According to PBE, W4Mn [R-3m] (at 4.5 GPa) has an average volume per atom of 15.2 A^3/atom.